Computed values

P21/c ZrO2 co-doped with 6.25% Ga and 6.25% Sc on the cation sublattice, charge-compensated by vacancies on 3.12% of O sites, fully relaxed, single Zr28Ga2Sc2O62 SQS | DFT-LDA (remark: not checked against measurements) | mean optical permittivity 5.16